Calculated properties

crystal  system  theory  remark  integrated IR absorption intensity per cell, polarised along the surface normal [km/mol]
amorphous SiO$_2$ with 4.1 OH/nm²  band of the O-H stretch of hydrogen-bonded OH bonded to Si (the 3rd highest in wavenumber of 3 such; one mode per cell) at the reacting site before the step O-H* + (O)2Hf(NEtMe)2* → (O)3Hf(NEtMe)* + HNEtMe (earlier: Hf(NEtMe)4 binds at O-H and loses NEtMe as HNEtMe, then the grafted group loses NEtMe as HNEtMe to another O-H), simulation cell of 1.5 nm²  rev-vdW-DF2  not checked against measurements; one small patch, and a learned potential made the glass  0.2
β-Si$_3$N$_4$(0001) with 6.0 NH$_2$/nm² and 6.0 NH/nm²  band of the symmetric Si-N stretch of NH bonded to two Si (mixed with the motion of the slab's own bonds; bend of SiH bonded to two Cl and N; one mode per cell) at the reacting site after the step N-H* + SiHCl3 → N-SiHCl2* + HCl, simulation cell of 1.5 nm²  PBEsol  not checked against measurements; the product may have lower forms; less sure, as it couples to atoms that were held  2.8
(2×1)-reconstructed Si(100) surface with each dimer capped by one NH$_2$ and one H and all NH$_2$ on the same side of the row  band of the umbrella of CH3 bonded to Si (3 modes per cell) at the reacting site after the step N-H* + SiMe3(NMe2) → N-SiMe3* + HNMe2, simulation cell of 1.2 nm²  PBEsol  not checked against measurements; the product may have lower forms  1.6